The complex formed by In-site Sn and Ga-site Al in Ga1 In1 O4 Zn1 [P2/m] (Ga and Zn ordered in rows, charge +1, on the In site with 6 O at 2.17 to 2.23 Å, atom: Sn with 6 O at 2.08 to 2.14 Å, part of the defect) was studied in r2SCAN meta-GGA, where its Bader charge of Sn (ground state) equals 2.49 e.
F2 adsorbate on clean α-quartz SiO2(0001), siloxane-terminated (molecularly adsorbed at 0.70 per nm²) was studied in rev-vdW-DF2//r²SCAN+rVV10 (remark: not checked against measurements), where its adsorption energy (negative if bound) equals -0.09 eV.
An isolated [10-10] nanowire with a diameter of 0.61 nm, made of Ru [P63/mmc] (10 atoms per unit cell) was studied in r2SCAN meta-GGA, where its share of the bulk's bonds lost in the ideal cut (bonds of up to 3.17 Å) equals 42 % and its share of undercoordinated atoms in the ideal cut equals 100 %.
The complex formed by Sn on a lattice site and N on a lattice site in c-Si (charge +1, C3v symmetry, local vibrational mode: the only one, 2-fold degenerate) was studied in r2SCAN meta-GGA (remark: may depend on the cell's size and k-points), where its share of the mode's kinetic energy (on the defect's N) equals 0.28, its share of the mode's kinetic energy (on a Si 1.96 Å from the defect's N, the highest in share of 3 such) equals 0.04, its share of the mode's kinetic energy (on a Si 1.96 Å from the defect's N, the 2nd highest in share of 3 such) equals 0.04 and its share of the mode's kinetic energy (on a Si 1.96 Å from the defect's N, the 3rd highest in share of 3 such) equals 0.03.